Ti5Al (Cmmm) (-0.8% biaxial strain in the (001) plane) was studied in PET-MAD-S 1.6 (machine-learned potential), where its cell volume per atom equals 16.8 Å^3/atom. LuZnPO (R-3m) (-2.4% uniaxial strain along [0001]) was studied in HSE06, where its cell volume per atom equals 15.8 Å^3/atom.